| compound | space group | system | functional | calculated E_gap [eV] | expt. |
|---|---|---|---|---|---|
| InBiTeS₂ | Pm, monoclinic | - | HSE06+D3(BJ) | 1.02 | - |
| rock-salt BaO | - | - | HSE | 3.30 | band gap 3.8 eV |
| Ga₃La (001) | C2/m, monoclinic | 6.9 Å film | HSE | 0.00 | - |
| SnGaPt₂Ca | P4/nmm, tetragonal | - | v2-sregTM | 0.00 | - |